{"compound": "4H-SiC", "space_group": "P63mc", "system": "Al on C's site, 4H polytype, hexagonal (h) C site, charge -1, no free-carrier scattering, 1e20 defects/cm³, 300 K, relaxation-time approximation", "method": "PBEsol (partly with r2SCAN force constants) + T-matrix and Boltzmann transport", "remark": "the same calculation in r2SCAN missed its lab check on dopants that give free carriers; the defect's scattering is probably a little low; from a small supercell, whose images affect the defect strongly", "phonon frequency (below which 50% of the heat is carried) [THz]": 2.6, "phonon mean free path (below which 50% of the heat is carried) [nm]": 1600}
{"compound": "ZnInGaO4", "space_group": "R3m", "system": "Al_{Ga} center, RTA, T = 300 K, defect concentration 1×10²⁰ cm⁻³, charge state 0, ordered model", "method": "r2SCAN + T-matrix and Boltzmann transport", "remark": "this method missed its lab check; the real, disordered material conducts heat much less well", "phonon frequency (below which 50% of the heat is carried) [THz]": 1.7, "phonon mean free path (below which 50% of the heat is carried) [nm]": 180}
{"compound": "GaAs", "system": "N_{As} center, defect charge q = 0, n_def = 1 × 10^20 cm^-3, T = 300 K, RTA solution", "method": "r2SCAN + T-matrix and Boltzmann transport", "remark": "this method missed its lab check", "phonon frequency (below which 50% of the heat is carried) [THz]": 1.5, "phonon mean free path (below which 50% of the heat is carried) [nm]": 280}
{"compound": "C", "space_group": "Fd-3m", "system": "Se_{C} center, defects of charge +2 at 1×10²⁰ cm⁻³, 300 K, single-mode relaxation time approximation, no scattering by free electrons or holes", "method": "HSE06 (partly with r2SCAN force constants) + T-matrix and Boltzmann transport", "remark": "the same calculation in r2SCAN missed its lab check on dopants that give free carriers; from a small supercell, whose images affect the defect strongly", "phonon frequency (below which 50% of the heat is carried) [THz]": 6.3, "phonon mean free path (below which 50% of the heat is carried) [nm]": 350}